## L21 Co2FeAl, -1% (001) biaxial strain
PBEsol+DMFT results
theoretical band-gap energy: 0.00 eV

## ordered MgS0.4Te0.6 in I-4m2, +1.8% [110]/[001] shear strain
DFT-LDA results
theoretical band-gap energy: 2.34 eV

## OsInOCl4 in C2/m
r2SCAN meta-GGA results
theoretical band-gap energy: 0.00 eV

## Ta4ZnAlN2 in P-6m2, at the lattice parameters of V4ZnAlN2
r2SCAN+D3(BJ)-ATM+SOC results
theoretical band-gap energy: 0.00 eV

## Al2PAs in P21/m, on the lattice of Ga2PAs
HSE06 hybrid DFT results
theoretical band-gap energy: 0.89 eV

## Ge2Zn3O5 in Cm
HSE06 hybrid DFT results
theoretical band-gap energy: 3.17 eV

## CaAgSn3 in I4mm
HSE06 hybrid DFT results
theoretical band-gap energy: 0.00 eV

## ilmenite-type ZnTiO3 in R-3, +2.4% biaxial strain in the (0001) plane
PBEsol+DMFT results
theoretical band-gap energy: 3.98 eV
observed: unstrained ZnTiO3 (R-3): band gap = 3.1 eV